Computed values

Calculations on a free-standing 0.94 nm thick (111) film of Al3Sc (space group Pm-3m) (4 atomic layers, 300 K, current along [1-21]) with PBEsol on rescaled r2SCAN geometries (remark: not checked against measurements) yield a ratio to the bulk's conductivity (at the same constant relaxation time) of 0.372.